Computed values

With r²SCAN+rVV10, we obtain for a surface Si atom (bonded to 2 Ni, and to O and N of the adsorbate; 0.3 Å above the adsorbate-free surface's top heavy atom) beside reacted NO (split into N (on Ni and Si) and O (on Si)) on pristine (010) facet of Pnma NiSi (smallest lattice constant b) (adsorbed at a surface density of 0.89 × 10¹⁴ per cm²) (remark: the thin slab distorts; the surface is metastable, as it has a lower form; other products may be lower) a distance from Si to its nearest bonded Ni neighbour of 2.30 Å, a longest Si–Ni bond of 2.43 Å, a bond length between surface Si and adsorbate O of 1.69 Å and a bond length between surface Si and adsorbate N of 1.73 Å.